DFT-HSE06 run on purple plague (AuAl2) in Fm-3m finished: density of electronic states g(E) within roughly 0.4 eV on either side of the Fermi level = 0.265 states/eV per atom
r2SCAN+rVV10 run on Co₂WNbTa₂ in Fmm2 finished: density of electronic states g(E) within roughly 0.4 eV on either side of the Fermi level = 0.841 states/eV per atom
DFT-r2SCAN run on La5In2As in I4/mcm finished: density of electronic states g(E) within roughly 0.4 eV on either side of the Fermi level = 0.890 states/eV per atom
DFT-PBEsol run on BiY₆Se₅ in C2/m finished: density of electronic states g(E) within roughly 0.4 eV on either side of the Fermi level = 0.462 states/eV per atom
r2SCAN+SOC run on Ag₂Pr₂O₅ in C2/m finished: density of electronic states g(E) within roughly 0.4 eV on either side of the Fermi level = 0.513 states/eV per atom, maximum local spin moment = 1.634 Bohr magnetons, maximum absolute local orbital moment = 0.381 Bohr magnetons
DFT-r2SCAN run on Ni₂Pd₂TiHf₂Sb₄ in P1 finished: density of electronic states g(E) within roughly 0.4 eV on either side of the Fermi level = 0.359 states/eV per atom
DFT-r2SCAN run on Zn₂Rh₄TiMg in P4/mmm, Vac(Zn)⁰ (site 2 of 2), 32 atoms/cell finished: density of electronic states g(E) within roughly 0.4 eV on either side of the Fermi level = 0.459 states/eV per atom
DFT-r2SCAN run on CuAgBa₂ in P1̄, Cᵢ⁰, 32 atoms/cell finished: density of electronic states g(E) within roughly 0.4 eV on either side of the Fermi level = 0.690 states/eV per atom
DFT-PBEsol run on Cu₂Au₅Mn in Pbam, Mn(Au)⁰ (site 2 of 3), 32 atoms/cell finished: density of electronic states g(E) within roughly 0.4 eV on either side of the Fermi level = 0.392 states/eV per atom, spin polarisation of the electronic states near the Fermi level = -27.92 %, total spin magnetic moment of the cell = 20.49 Bohr magnetons, maximum local spin moment = 3.941 Bohr magnetons
HISS run on TaIr5Al4 in P4/mmm, Nb substituting for Ta, 1 in 4 finished: density of electronic states g(E) within roughly 0.4 eV on either side of the Fermi level = 0.140 states/eV per atom
DFT-HSE06 run on Al₇Ag₂CaSr₂ in C2/m, Zn(Al) (6-fold site), 1 of 21 replaced finished: density of electronic states g(E) within roughly 0.4 eV on either side of the Fermi level = 0.348 states/eV per atom
DFT-r2SCAN run on NbMo2SSe5, sheet finished: density of electronic states g(E) within roughly 0.4 eV on either side of the Fermi level = 0.344 states/eV per atom
rev-vdW-DF2 run on Al₂Ti₆C in Fm3̄m finished: density of electronic states g(E) within roughly 0.4 eV on either side of the Fermi level = 1.074 states/eV per atom, spin polarisation of the electronic states near the Fermi level = -4.36 %, maximum local spin moment = 0.247 Bohr magnetons
DFT-r2SCAN run on Cu₄La₂MgSi₃ in C222, Zn(Si) (5-fold site), 1 of 9 replaced finished: density of electronic states g(E) within roughly 0.4 eV on either side of the Fermi level = 0.456 states/eV per atom
DFT (LDA) run on Ni₆ScP₄ in P6̄m2, Vac(Ni)⁰ (4-fold site), 33 atoms/cell finished: density of electronic states g(E) within roughly 0.4 eV on either side of the Fermi level = 0.553 states/eV per atom
DFT-HSE06 run on RhGe₄ in P3₁21 finished: density of electronic states g(E) within roughly 0.4 eV on either side of the Fermi level = 0.196 states/eV per atom
DFT-r2SCAN run on LaAg4Zn in F-43m, Ni substituting for Ag, 1 in 16 finished: density of electronic states g(E) within roughly 0.4 eV on either side of the Fermi level = 0.478 states/eV per atom
DFT-HSE06 run on Ga6NSb2PAs2 in Pm finished: density of electronic states g(E) within roughly 0.4 eV on either side of the Fermi level = 0.075 states/eV per atom
r2SCAN+rVV10 run on LaNiBi in P63/mmc, Cd substituting for Bi, 1 in 12 finished: density of electronic states g(E) within roughly 0.4 eV on either side of the Fermi level = 0.510 states/eV per atom
DFT-PBEsol run on PdNb₅Ta₂ in I4/mmm, Ta(Pd)⁰, 32 atoms/cell finished: density of electronic states g(E) within roughly 0.4 eV on either side of the Fermi level = 1.053 states/eV per atom
GAM run on BiCu₂Sc₂ in P4/mbm, Vac(Cu)⁰, 30 atoms/cell finished: density of electronic states g(E) within roughly 0.4 eV on either side of the Fermi level = 0.696 states/eV per atom
optPBE-vdW run on MnFe7Pt3Ni3 in P4mm finished: density of electronic states g(E) within roughly 0.4 eV on either side of the Fermi level = 0.948 states/eV per atom, spin polarisation of the electronic states near the Fermi level = -37.99 %, maximum local spin moment = 3.062 Bohr magnetons
DFT (LDA) run on Zr3O in P6322, Re substituting for Zr, 1 in 18 finished: density of electronic states g(E) within roughly 0.4 eV on either side of the Fermi level = 0.700 states/eV per atom
DFT-r2SCAN run on Sn₃Ge₂Si₇ in Cm, Al(Sn) (next to 3 Si and 1 Sn), 11.1% Al doping finished: density of electronic states g(E) within roughly 0.4 eV on either side of the Fermi level = 0.059 states/eV per atom
GFN1-xTB (tight binding) run on MoW₂NbS₈ in Imm2 finished: density of electronic states g(E) within roughly 0.4 eV on either side of the Fermi level = 0.395 states/eV per atom
DFT-PBEsol run on Zr2Pd9Al in P4/mmm, neutral Al-on-Zr antisite, 24-atom cell finished: density of electronic states g(E) within roughly 0.4 eV on either side of the Fermi level = 0.499 states/eV per atom
r2SCAN+SOC run on GaPt₃Ba₂ in Pmm2, Ge(Ga), 1 of 4 replaced finished: density of electronic states g(E) within roughly 0.4 eV on either side of the Fermi level = 0.485 states/eV per atom
DFT-r2SCAN run on Cu₂AgSbSe₄ in I4̄2m, Bi(Sb), 1 of 4 replaced finished: density of electronic states g(E) within roughly 0.4 eV on either side of the Fermi level = 0.344 states/eV per atom
DFT-HSE06 run on WPdP₂ in P6₃/mmc, S(P), 1 of 16 replaced finished: density of electronic states g(E) within roughly 0.4 eV on either side of the Fermi level = 0.199 states/eV per atom
DFT-PBEsol run on CuRhIrSi in F4̄3m, Rh(Si)⁰, 32 atoms/cell finished: density of electronic states g(E) within roughly 0.4 eV on either side of the Fermi level = 0.625 states/eV per atom
DFT-r2SCAN run on NbTaY₅O₁₂ in C2 finished: density of electronic states g(E) within roughly 0.4 eV on either side of the Fermi level = 0.078 states/eV per atom, mixing enthalpy with respect to C2/m Y₅Nb₂O₁₂ and C2/m Y₅Ta₂O₁₂ = -2.230 meV atom⁻¹
TM run on Ga₂MgCa₅ in Fmmm, Cd(Ca) (14-fold site), 1 of 20 replaced finished: density of electronic states g(E) within roughly 0.4 eV on either side of the Fermi level = 0.830 states/eV per atom